Calculated properties

Al(CH3)3 adsorbed on Al/Ni-terminated NiAl(110) precovered with 2.4 acac per nm², 1.64 nm² cell, acac: acetylacetonate / RPBE//rev-vdW-DF2 (remark: the same calculation in rev-vdW-DF2 missed its lab check on clean surfaces; the clean surface's cell may differ in width) / shift in adsorption energy vs. the clean surface (positive if weaker): 1.18 eV
exchange reaction WCl6(g) + AlH(CH3)2(g) → WHCl5(g) + Al(CH3)2Cl(g) / PW6B95-D3(BJ)//ωB97X-D3(BJ) (remark: not checked against measurements) / reaction enthalpy ΔHr (298 K): -85.3 kJ/mol